Simulation summary

compound  symmetry  case  functional  remark  result
CaMgP  I4/mmm  Pb substituting for Mg, 1 in 10  HSEsol  -  theoretical energy separation between the highest filled and lowest empty states 0.019 eV
Sr3NBi  P63/mmc  P substituting for N, 1 in 6  DFT-PBEsol  -  theoretical energy separation between the highest filled and lowest empty states 0.077 eV
β-ZnMoO4  -  Zr substituting for Mo (ZrMo), substitution level 1/4  DD-r2SCANH  -  theoretical energy separation between the highest filled and lowest empty states 0.000 eV
Sr2PAt  R-3m  Si substituting for P (SiP), substitution level 1/7  DD-r2SCANH  -  theoretical energy separation between the highest filled and lowest empty states 1.451 eV; total magnetization of the cell 1 μB; highest spin magnetic moment among all atomic sites 0.202 μB
15R-ZnS  -  Sb substituting for S (SbS) (site 4 of 5), 20% Sb doping  LDA+U  -  theoretical energy separation between the highest filled and lowest empty states 0.000 eV
SrCa2PbTe4  P2/m  Bi substituting for Te (next to 3 Ca, 1 Pb and 2 Sr), 1 in 16  DD-PBE0  doubtful: the step to a band edge, which was taken from another method's bands, may not hold here  theoretical energy separation between the highest filled and lowest empty states 0.000 eV
TiSi2-type RuAl2  -  -  AM05  -  theoretical energy separation between the highest filled and lowest empty states 0.068 eV
ordered In0.25Ga0.25Al0.5P  I-4  neutral In interstitial (In_i), supercell size: 32 atoms  DFT (LDA)  -  theoretical energy separation between the highest filled and lowest empty states 0.000 eV
CuSeO4  C2/c  neutral Cu vacancy (VCu), supercell size: 36 atoms  DFT-HSE06  -  theoretical energy separation between the highest filled and lowest empty states 0.097 eV; total magnetization of the cell 3 μB; highest spin magnetic moment among all atomic sites 0.772 μB
Ba6SSe5  C2/m  P substituting for Se (PSe) (site 2 of 3), substitution level 1/15  DFT-HSE06  -  theoretical energy separation between the highest filled and lowest empty states 1.175 eV; total magnetization of the cell 1 μB; highest spin magnetic moment among all atomic sites 0.716 μB
KNiAu3C6N6  P312  neutral H at an interstitial site (H_i), supercell size: 34 atoms  DD-r2SCANH  -  theoretical energy separation between the highest filled and lowest empty states 1.251 eV; total magnetization of the cell 3 μB; highest spin magnetic moment among all atomic sites 1.760 μB
CsAgO  I4/mmm  neutral O interstitial, 36-atom cell  DFT-HSE06  -  theoretical energy separation between the highest filled and lowest empty states 1.495 eV
TiSn3S8  P3m1  As substituting for S (AsS) (site 6 of 8), substitution level 1/24  HSE06+D3(BJ)  -  theoretical energy separation between the highest filled and lowest empty states 0.000 eV
vacancy-ordered double perovskite Cs2ZrCl6  -  neutral Zr vacancy (VZr), supercell size: 36 atoms  optB88-vdW  -  theoretical energy separation between the highest filled and lowest empty states 0.876 eV
K2ScInO4  P2/m  P substituting for O (next to 2 In and 1 Sc), 1 in 16  r2SCAN0  -  theoretical energy separation between the highest filled and lowest empty states 2.567 eV; total magnetization of the cell 1 μB; highest spin magnetic moment among all atomic sites 0.359 μB
hexagonal InGaO3  P63/mmc  Pd substituting for In, 1 in 8  DFT-HSE06  -  theoretical energy separation between the highest filled and lowest empty states 1.986 eV; total magnetization of the cell 1 μB; highest spin magnetic moment among all atomic sites 0.630 μB
ordered Hg0.5Zn0.5Se  P3m1  -  rev-vdW-DF2  -  theoretical energy separation between the highest filled and lowest empty states 0.000 eV
Cu2ZnGeS2Se2  Fmm2  neutral Ge vacancy (VGe), supercell size: 32 atoms  DFT (LDA)  -  theoretical energy separation between the highest filled and lowest empty states 0.000 eV
MgHg2STe2  Cm  -  BEEF-vdW  -  theoretical energy separation between the highest filled and lowest empty states 0.192 eV
Li5CuO4  C2/m  neutral Li-on-Cu antisite, 40-atom cell  HISS  -  theoretical energy separation between the highest filled and lowest empty states 2.790 eV; total magnetization of the cell 2 μB; highest spin magnetic moment among all atomic sites 0.467 μB
MgY2Te4  I4_1/amd  Bi substituting for Te (BiTe), substitution level 1/16  AM05  -  theoretical energy separation between the highest filled and lowest empty states 0.000 eV
LiBiZr2O6  R3  F substituting for O (FO) (site 2 of 2), 8.33% F doping  r2SCAN0  -  theoretical energy separation between the highest filled and lowest empty states 2.326 eV; total magnetization of the cell 1 μB; highest spin magnetic moment among all atomic sites 0.201 μB
BaSi2-type SrGe2  -  neutral Ar at an interstitial site (Ar_i), supercell size: 24 atoms  DFT-HSE06  -  theoretical energy separation between the highest filled and lowest empty states 0.089 eV
ordered In0.875Ga0.125P0.25As0.75  Pmm2  neutral Ga on the As site (GaAs) (site 2 of 4), supercell size: 32 atoms  DFT-HSE06  -  theoretical energy separation between the highest filled and lowest empty states 0.000 eV; highest spin magnetic moment among all atomic sites 0.000 μB
ordered Cd0.5Hg0.5Te  Pm  -  BEEF-vdW  -  theoretical energy separation between the highest filled and lowest empty states 0.000 eV
Sc2HfSiO7  Cm  neutral Hf vacancy (VHf), supercell size: 44 atoms  DD-RSH-CAM  -  theoretical energy separation between the highest filled and lowest empty states 4.997 eV; total magnetization of the cell 4 μB; highest spin magnetic moment among all atomic sites 0.883 μB
In6GaAs3Sb4  P1  P substituting for As (PAs) (next to 1 Ga and 3 In), substitution level 1/6  DFT-HSE06  -  theoretical energy separation between the highest filled and lowest empty states 0.084 eV
chalcopyrite MgSiP2  I-42d  Nb substituting for Si, 1 in 10  DD-RSH-CAM  -  theoretical energy separation between the highest filled and lowest empty states 1.534 eV; total magnetization of the cell 1 μB; highest spin magnetic moment among all atomic sites 0.723 μB
davemaoite (CaSiO3)  Pm-3m  Y substituting for Ca (YCa), 25% Y doping  DFT-HSE06  -  theoretical energy separation between the highest filled and lowest empty states 0.000 eV
stannite Cu2CdSnSe4  -  -  HISS  -  theoretical energy separation between the highest filled and lowest empty states 1.217 eV
Nb3Ni5Sb5  C2  neutral Ni on the Nb site (NiNb) (site 2 of 2), supercell size: 26 atoms  r2SCAN+rVV10  doubtful: the moment doesn't fit the electron count, so bands are partly filled on this k-mesh  theoretical energy separation between the highest filled and lowest empty states 0.000 eV
α-B  R-3m  S at a substitutional site (SB) (7-fold site), 8.33% S doping  DSH  -  theoretical energy separation between the highest filled and lowest empty states 0.475 eV; total magnetization of the cell 1 μB; highest spin magnetic moment among all atomic sites 0.305 μB